We ran vdW-DF2 on the (10-10) surface of ScZr2Zn6 [P6/mmm] (12.8 Å film) and found that its workfunction is 4.65 eV. We ran r2SCAN on the (101) face of YTi2S4I [P4/mmm] (12.4 Å thin film) and found that its workfunction is 4.78 eV.